DFT results

MnK3H5 (space group I4/mcm); DD-RSH-CAM (remark: not the ground state); theoretical largest gap near E_F: 5.509 eV; theoretical HOMO-LUMO gap: 5.509 eV; largest single-site spin moment (m_max): 3.960 Bohr magnetons
Nb5Cr (space group Cmmm), (010) surface, 6.7 Å film; PBEsol; surface energy: 2.36 J/m^2
AgMg3Ba4 (space group P4/mmm), Au_{Mg} defect (14-fold site), 1 out of 12; r²SCAN; substitutional energy: -1.15 eV
Sc2S2Te (space group Immm), (010) surface, 5.1 Å film; HSE06; E_vac − E_VBM: 6.15 eV
GaNiCoSc (space group F-43m); HSE06; electronic DOS in a window of about ±0.4 eV centered on the Fermi energy: 0.284 states/eV per atom; degree of spin polarisation around E_F: 34.33 %; largest single-site spin moment (m_max): 1.554 Bohr magnetons
Sn2Sc6N (space group Fm-3m); r²SCAN; electronic DOS in a window of about ±0.2 eV centered on the Fermi energy: 1.048 states/eV per atom
ScTe3, Vac_{Sc} (q = 0) defect in a sheet, 32-atom host supercell; PBEsol (remark: doubtful); electronic DOS in a window of about ±0.4 eV centered on the Fermi energy: 0.426 states/eV per atom
Ti2NbRu6Al3 (space group P-3m1), neutral Al-on-Ru antisite (next to 4 Al, 1 Nb and 3 Ti), 36-atom cell, from the pure elements; r²SCAN; formation enthalpy: 0.10 eV
In2Mg5Sr (010) (space group Immm), 8.7-Å-thick slab; PBEsol; E_vac − E_F: 3.40 eV
ScZrTiAl (space group P4/nmm), (100) surface, 4.2 Å film; r2SCAN+SOC; E_vac − E_F: 3.26 eV
BiSnIn (11-20) (space group P3m1), 8.5-Å-thick slab; LDA (remark: doubtful: it includes the strain energy of another functional's geometry); surface energy: 0.44 J/m^2
Sn4Ge3Si5 (space group P3m1), As_{Si} defect (site 5 of 5), 1 out of 15; PBEsol (remark: doubtful); total spin magnetic moment of the cell: 0.494 Bohr magnetons; largest single-site spin moment (m_max): 0.031 Bohr magnetons
IrCaNaH6 (space group F-43m), Ir_{Na} (q = 0) defect, 72-atom host supercell; PBEsol; total spin magnetic moment of the cell: 2 Bohr magnetons; largest single-site spin moment (m_max): 0.704 Bohr magnetons
Ge2SnF8 (space group C2/m), O_{F} defect (site 3 of 3), 1 out of 24; r2SCAN+rVV10; total spin magnetic moment of the cell: 1 Bohr magnetons
WSeTe (space group C2/m), isolated sheet, 4-layer; HSE06+D3(BJ); E_vac − E_F: 4.68 eV
rutile iridium(IV) oxide, vanadium-for-iridium substitution, 1 out of 8; PBEsol (remark: doubtful); total spin magnetic moment of the cell: 0.738 Bohr magnetons